DFT results

hexagonal SmCo₃B₂ (P6/mmm), uniaxially strained by -3.6% along [0001] by PBEsol+SOC => density of states within about 0.2 eV of the Fermi level 1.665 states/eV per atom, largest spin moment on one atom 5.243 μB, largest orbital moment on one atom, in size 2.188 μB
rhombohedral Mg₃Pt₂In₂ (R3̄m) by BEEF-vdW => density of states within about 0.2 eV of the Fermi level 0.306 states/eV per atom